Calculated properties

Crystal  Symmetry  System  Theory  Remark  Result
monoclinic YAl3N4  Cm  vanadium dopant on an Y site, ordered phase of the alloy  HSE06 hybrid DFT  less sure for a partly filled d or f shell; the host's gap may be too narrow; this method missed its lab check  double donor level (+/2+) above E_v 1.32 eV; double donor level (+/2+) below E_c 2.41 eV; donor level (0/+) above E_v 2.42 eV; donor level (0/+) below E_c 1.31 eV
rock-salt lead(II) sulfide  -  Ag interstitial defect (Ag_i)  DD-RSH-CAM + a hydrogenic model with r2SCAN's band mass  a lower state may be missing; spin-orbit coupling matters here, and is left out; less sure for a partly filled d or f shell; this method missed its lab check  donor level (0/+) above E_v 0.59 eV; donor level (0/+) below E_c 0.00 eV
cubic Ga7AlAs8  F-43m  Pt dopant on a Ga site (Pt_Ga), ordered alloy, Wyckoff position 4a, coordinated by 4 As at an average distance of 2.46 Å  r2SCAN with HSE06 band edges  spin-orbit coupling matters here, and is left out; less sure for a partly filled d or f shell  acceptor level (−/0) above E_v 0.82 eV; acceptor level (−/0) below E_c 0.66 eV
Al8SbAs7  F-43m  interstitial Ag, an ordered alloy  r2SCAN with HSE06 band edges + a hydrogenic model with r2SCAN's band mass  a lower state may be missing; less sure for a partly filled d or f shell  donor level (0/+) above E_v 1.62 eV; donor level (0/+) below E_c 0.03 eV